Simulation summary

formula & symmetry & case & experiment & theory & remark & result \\
\hline
NaGeO$_{6}$I & No. 149 & - & - & SevenNet-0 (machine-learned potential) & without LO-TO splitting & highest Γ-point phonon frequency 636 cm⁻¹ \\
GaAlBP$_{3}$ & No. 156 & - & - & PBEsol & - & hole effective mass (harmonic mean over directions) 0.273 mₑ; G$_{Hill}$ 60.24 GPa; polycrystalline Young's modulus (Hill) 150.2 GPa; C11 174.1 GPa; C12 52.01 GPa \\
CuAgCdSnS4 & I-4 & - & - & GAM & - & volume per atom 24.5 Å³/atom \\
ordered AlTa$_{0.5}$Nb$_{0.5}$O$_{4}$ & No. 71 & - & - & SG4 & - & average high-frequency dielectric constant 4.928; directionally averaged long-wavelength refractive index 2.220 \\
ordered Hf$_{0.5}$Zr$_{0.5}$GeO$_{4}$ & No. 119 & (100) in-plane biaxial strain of -1.5% & - & HSE06 & - & calculated lowest direct bandgap 6.525 eV \\
ScMoN$_{3}$ & No. 40 & +4.5% equibiaxial strain in (100), other strain components zero & - & HSE06 & - & mean nearest-neighbour distance 1.907 Å; d$_{min}$(N–first shell) 1.766 Å; longest N bond length in the first coordination shell 1.950 Å \\
KAgTe & No. 194 & - & - & WC & - & volume per atom 30.7 Å³/atom \\
H$_{4}$NF & No. 215 & [110]–[001] shear strain: +1.5% & - & TPSS & - & calculated lowest direct bandgap 6.909 eV \\
HfTiN$_{2}$O & No. 107 & - & - & SevenNet-0 (machine-learned potential) & - & frequency of the lowest Γ-point optical mode (negative values denote imaginary frequencies) 122.5 cm⁻¹ \\
ordered SnSe$_{0.5}$Te$_{0.5}$ & No. 59 & - & - & r2SCAN & - & density ρ 6.088 g/cm3; mean nearest-neighbour distance 3.043 Å; lattice constant a 4.284 Å; lattice parameter b 7.652 Å; lattice constant c 7.388 Å; average distance from the Sn site to its 6 nearest neighbors 3.124 Å \\
LaGaSe$_{2}$ & No. 31 & - & - & PBEsol & - & formation energy from the elements -1.39 eV atom⁻¹ \\
Ag$_{2}$Cu$_{2}$Sn & No. 107 & - & - & LDA & doubtful: it relaxed to a cell whose proportions differ from the given one's by over 8% & volume per atom 15.5 Å³/atom \\
LiGaSeS & No. 24 & - & - & vdW-DF3-opt2 & - & formation energy from the elements -1.02 eV atom⁻¹ \\
Mg$_{3}$Y$_{6}$AlIn$_{2}$ & No. 71 & - & - & PET-OMat-S (machine-learned potential) & - & volume per atom 26.0 Å³/atom \\
gamma-TeO2 & P212121 & -2.4% uniaxial strain along [100] & unstrained TeO2 (P41212): optical gap = 3.5 eV & HSE06 & - & calculated band gap 4.23 eV \\
Na2NiZnO4 & P2/m & - & - & HSE06 & - & volume per atom 10.1 Å³/atom \\